Simulation summary

We ran HISS on the (100) surface of CuBaPS₄ (I4̄) (6.8 Å slab) and found that its E_vac − E_VBM is 6.39 eV.
When the (110) surface of SiN₂ (Pa3̄) (6.3 Å slab) is calculated with WC, the E_vac − E_VBM is 5.50 eV.
When the (010) surface of NaO₂Cl (C2/c) (12.9 Å slab) is calculated with DFT (PBEsol), the E_vac − E_VBM is 4.33 eV.
We ran HLE16 on the (111) surface of Sc2CrH6 (Fm-3m) (11.2 Å film) and found that its E_vac − E_VBM is 3.83 eV.
When a sheet of HfSeHBr (R3m) (1 layer) is calculated with rVV10 (remark: doubtful), the E_vac − E_VBM is 6.23 eV.
When the (110) surface of CsKPdH2 (I4mm) (6.0 Å film) is calculated with DFT (r2SCAN), the E_vac − E_VBM is 2.82 eV.
We ran DFT (r2SCAN) on the (101) surface of Cs₂TeCl₄I₂ (I4/mmm) (12.5 Å slab) and found that its E_vac − E_VBM is 5.98 eV.
We ran hybrid DFT (HSE06) on a sheet of Pt2SSe3 (remark: doubtful) and found that its E_vac − E_VBM is 6.41 eV.
We ran HSE12s on the (010) surface of Ag₂SiTe₃ (Cmc2₁) (7.6 Å slab) and found that its E_vac − E_VBM is 5.72 eV.
When a (010) film of Ga2PAs (about 14 Å thick ({11-20} on the underlying hexagonal axes)) is calculated with OFR2, the E_vac − E_VBM is 4.88 eV.
We ran HSE06+D3(BJ) on a sheet of Pt₃Ti₂Se₁₀ (C2/m) (number of layers: 2) and found that its E_vac − E_VBM is 5.49 eV.
We ran r2SCAN+rVV10 on the (101) surface of Ba3Lu2O6 (I4/mmm) (12.6 Å film) and found that its E_vac − E_VBM is 4.19 eV.